DFT results

TiSi (Cmmm), (010) surface, 4.2 Å film; GGA-PBEsol (remark: doubtful: it includes the strain energy of another functional's geometry); surface energy: 1.4 J/m²
cubic BAs (F-43m), (110) surface, 20.4 Å film; DFT-LDA (remark: doubtful: it includes the strain energy of another functional's geometry); surface energy: 1.8 J/m²
indium phosphide (InP), (110) surface plane, 8.4 Å slab; PET-OMat-S (machine-learned potential); surface energy: 0.6 J/m² [observed: surface energy = 0.86 J/m² ((110) face, fracture surface energy)]
(11-20)-oriented NaCrSe2 surface (R-3m, #166), 5.6 Å slab; PET-OMat-S (machine-learned potential); surface energy: 0.6 J/m²
sodium lutetium sulfide (NaLuS2) (R-3m, #166), (11-20) surface plane, 3.8 Å slab; SevenNet-0 (machine-learned potential); surface energy: 0.6 J/m²
(110)-oriented Y2ScInN4 surface (P4mm, #99), 11.9 Å slab; GGA-PBEsol; surface energy: 1.0 J/m²
(110)-oriented γ-titanium aluminide surface (P4/mmm, #123), 9.9 Å slab; EAM (force field); surface energy: 1.2 J/m²
CdP4 (P21/c), (010) surface, 7.7 Å film; GGA-PBEsol (remark: doubtful: the cells may differ in a second way, such as a distortion that only some of them made, so their differences needn't come from the stated change); surface energy: 0.8 J/m²
(110)-oriented Ti3Co2NiSi3 surface (Amm2, #38), 7.0 Å slab; PET-OMat-S (machine-learned potential); surface energy: 2.4 J/m²
δ-WN (P-6m2), (11-20) surface, 8.5 Å film; PET-OMAD-S (machine-learned potential); surface energy: 1.9 J/m²
(110)-oriented β1-NiZn surface, 9.6 Å slab; PET-OMat-S (machine-learned potential); surface energy: 1.6 J/m²
(110)-oriented In2PAs surface (I-42d, #122), 4.2 Å slab; MACE-MPA-0 (machine-learned potential); surface energy: 0.4 J/m²
(001)-oriented CrB-type molybdenum monoboride surface, 6.1 Å slab; WC (remark: doubtful: it includes the strain energy of another functional's geometry); surface energy: 3.8 J/m²
InScO3 (C2/m), (100) surface, 11.5 Å film; CHGNet 0.3.0+D3(BJ) (machine-learned potential); surface energy: 0.9 J/m²
(001)-oriented bcc gold surface, 14.9 Å slab; PET-MAD-S 1.6 (machine-learned potential); surface energy: 1.2 J/m² [observed: Au (fcc, Fm-3m): mean surface energy = 1.4 J/m²]
(10-10)-oriented AlCu surface (R-3m, #166), 4.0 Å slab; GGA-PBE; surface energy: 1.1 J/m²
(11-20)-oriented LaCuGe surface (P63/mmc, #194), 4.3 Å slab; GGA-PBE (remark: doubtful: it includes the strain energy of another functional's geometry); surface energy: 1.3 J/m²
(10-10)-oriented wurtzite indium antimonide surface (P63mc, #186), 8.0 Å slab; GGA-PBEsol; surface energy: 0.4 J/m²
(11-20)-oriented HfAuGa surface (P-6m2, #187), 6.7 Å slab; vdW-DF2 (remark: doubtful: it includes the strain energy of another functional's geometry); surface energy: 1.1 J/m²
V (Im-3m), (110) surface, 6.3 Å film; r²SCAN; surface energy: 2.7 J/m² [observed: V (bcc, Im-3m): mean surface energy = 2.5 J/m²]
(001)-oriented rock-salt lead telluride surface (Fm-3m, #225), 9.7 Å slab; r²SCAN; surface energy: 0.3 J/m²
(001)-oriented FeB-type lanthanum monosilicide surface, 11.9 Å slab; PBE+D3; surface energy: 1.4 J/m²
Mg2ZnO3 (P-3m1), (10-10) surface, 10.4 Å film; GGA-PBEsol; surface energy: 2.7 J/m²
(010)-oriented LaAu surface (Cmcm, #63), 5.7 Å slab; PET-OMAD-S (machine-learned potential); surface energy: 0.6 J/m²
rammelsbergite (NiAs2) (Pnnm), (010) surface, 5.8 Å film; PET-OMat-S (machine-learned potential); surface energy: 0.9 J/m²
indium monoselenide (InSe) (Pnnm, #58), (010) surface plane, 16.7 Å slab; PET-MAD-S 1.6 (machine-learned potential); surface energy: 0.8 J/m²
(11-20)-oriented PbHgS2 surface (R3m, #160), 4.1 Å slab; r²SCAN; surface energy: 0.1 J/m²
(010)-oriented Ge2STe surface (Cm, #8), 9.9 Å slab; PET-OMat-S (machine-learned potential); surface energy: 0.3 J/m²
(001)-oriented B1 yttrium monosulfide surface, 8.3 Å slab; LDA (VWN) (remark: doubtful: it includes the strain energy of another functional's geometry); surface energy: 0.8 J/m²
InGaP2 (Pmn21), (100) surface, 4.0 Å film; PBE+D3(BJ) (remark: doubtful: it includes the strain energy of another functional's geometry); surface energy: 0.7 J/m²
(11-20)-oriented Mg2CdZnO4 surface (P3m1, #156), 8.4 Å slab; GGA-PBE; surface energy: 0.9 J/m²
(010)-oriented CoNiB2 surface (Amm2, #38), 7.3 Å slab; PET-OMat-S (machine-learned potential); surface energy: 2.7 J/m²